First-principles data

At the r2SCAN level, an O atom (bonded to 1 In, 1 Ga and 1 Zn; 2.73 Å from the defect) at interstitial H (charge -1; as a hydroxyl; nearest metals Ga at 2.5 Å, In at 2.6 Å, Zn at 2.8 Å, In at 3.0 Å and In at 3.1 Å) in amorphous InGaZnO4 of low density (5.24 g/cm³) (remark: such values missed their lab check; a learned potential made the glass; metals trap two of the electrons, and in HSE06 such forms are almost never as stable as charge +1) shows a ¹⁷O quadrupole coupling C_Q (eQV_zz/h) of 5.94 MHz and a η (EFG) of 0.33.